{"formula": "a-SiO2 with an OH site density of 4.1 sites/nm²", "case": "bis(ethylcyclopentadienyl)ruthenium adsorbed on a full inhibitor layer of (diethylamino)trimethylsilane (bound by SiMe3(NEt2) + H* → SiC3H9* + C4H11N; 2.8 per nm²), less one molecule per cell,, 10 Pa gas pressure, 1.45 nm² cell", "xc": "transition-state theory on ωB97M-V//r²SCAN+rVV10", "remark": "not checked against measurements; one patch of a glass that a learned potential made; the slab has a lower form; with estimated vibrations", "log10 of the equilibrium fractional coverage by the intact molecule at 250 °C, ignoring reactions": -6.2}
{"formula": "bare Ru(0001)", "case": "bis(ethylcyclopentadienyl)ruthenium adsorbed on a full inhibitor layer of aniline (bound by aniline → C6H6N* + ½ H2; 1.9 per nm²), less one molecule per cell,, 1.57 nm² cell, gas at 10 Pa", "xc": "transition-state theory on r²SCAN+rVV10", "remark": "not checked against measurements; with estimated vibrations", "log10 of the equilibrium fractional coverage by the intact molecule at 250 °C, ignoring reactions": 0.0}
{"formula": "amorphous Si3N4 with 4.3 NH2 and 4.3 NH per nm²", "case": "MoO2Cl2 adsorbed on a full inhibitor layer of phenol (bound by phenol → C6H5O* + H*; 1.7 per nm²), 1.16 nm² cell, gas at 10 Pa", "xc": "transition-state theory on HSE06-D3(BJ)//r²SCAN+rVV10", "remark": "not checked against measurements; one patch of a glass that a learned potential made; the slab has a lower form; with estimated vibrations", "log10 of the equilibrium fractional coverage by the intact molecule at 400 °C, ignoring reactions": -1.7}
{"formula": "TiN (100), bare", "case": "RuO4 adsorbed, 10 Pa gas pressure, 1.16 nm² cell", "xc": "transition-state theory on rev-vdW-DF2//r²SCAN+rVV10", "remark": "not checked against measurements; the adsorbed molecule has a nearly broken bond", "log10 of the equilibrium fractional coverage by the intact molecule at 250 °C, ignoring reactions": 0.0}
{"formula": "clean W(110)", "case": "HfCl4 adsorbed on a full inhibitor layer of 3-hexyne (bound by hexyne → C6H9* + ½ H2; 3.4 per nm²), 10 Pa gas pressure, 1.48 nm² cell", "xc": "transition-state theory on r²SCAN+rVV10", "remark": "not checked against measurements; with estimated vibrations", "log10 of the equilibrium fractional coverage by the intact molecule at 250 °C, ignoring reactions": -8.8}
{"formula": "a-Al2O3 with an OH site density of 7.2 sites/nm²", "case": "HfCl4 adsorbed on a full inhibitor layer of ethanol (bound by EtOH + OH* → C2H5O* + H2O; 5.4 per nm²), less one molecule per cell,, 10 Pa gas pressure, 1.11 nm² cell", "xc": "transition-state theory on r²SCAN+rVV10", "remark": "not checked against measurements; one patch of a glass that a learned potential made; the slab has a lower form; with estimated vibrations", "log10 of the equilibrium fractional coverage by the intact molecule at 250 °C, ignoring reactions": -0.1}
{"formula": "hydroxylated monoclinic HfO2(-111), with 2.3 terminal OH and 2.3 bridging OH per nm²", "case": "(dimethylamino)trimethylsilane adsorbed, 1.31 nm² cell, gas at 10 Pa", "xc": "transition-state theory on r²SCAN+rVV10", "remark": "not checked against measurements", "log10 of the equilibrium fractional coverage by the intact molecule at 250 °C, ignoring reactions": -4.9}
{"formula": "bare Cu(111)", "case": "HfCl4 adsorbed on a full inhibitor layer of acetic acid (bound by AcOH → C2H3O2* + ½ H2; 6.7 per nm²), 1.48 nm² cell, gas at 10 Pa", "xc": "transition-state theory on rev-vdW-DF2//r²SCAN+rVV10", "remark": "not checked against measurements; the inhibitors move aside, over an unknown barrier; with estimated vibrations", "log10 of the equilibrium fractional coverage by the intact molecule at 250 °C, ignoring reactions": -5.6}
{"formula": "clean Mo(110)", "case": "MoO2Cl2 adsorbed on a full inhibitor layer of benzenethiol (bound by PhSH → C6H5* + S* + ½ H2; 2.0 per nm²), 10 Pa gas pressure, 1.54 nm² cell", "xc": "transition-state theory on rev-vdW-DF2//r²SCAN+rVV10", "remark": "not checked against measurements; with estimated vibrations", "log10 of the equilibrium fractional coverage by the intact molecule at 400 °C, ignoring reactions": -1.0}